Q: What does r2SCAN give for Zn2SnO4 (P4122) with Zr replacing 12.5% of the Zn atoms, i.e. 3.1×10²¹ Zr atoms per cm³ (periodic array of neutral dopants, site beside 4 O, at the undoped r2SCAN lattice, lowest competing form, moved to the site beside 6 O, site symmetry 2) (remark: not checked against measurements)?
A: The energy relative to the preferred form with site symmetry 1 is 0.25 eV, the mean bond distance between the zirconium atom and its first neighbours is 2.098 Å, the shortest Zr nearest-neighbor distance is 2.018 Å, the maximum Zr–ligand bond length is 2.163 Å and the shift of Zr away from its nominal lattice site is 0.05 Å.

Q: What does r2SCAN give for MgZnO2 (Pmc21) with 6.25% of the Zn sites occupied by W (1.3×10²¹ cm⁻³) (ordered alloy, periodic array of neutral dopants, at the undoped r2SCAN lattice, lowest competing form, site symmetry m) (remark: not checked against measurements)?
A: The energy relative to the preferred form with site symmetry 1 is 0.17 eV, the mean bond distance between the tungsten atom and its first neighbours is 1.995 Å, the shortest W nearest-neighbor distance is 1.906 Å, the maximum W–ligand bond length is 2.133 Å, the shift of W away from its nominal lattice site is 0.22 Å and the M_tot per dopant is 2 μ_B.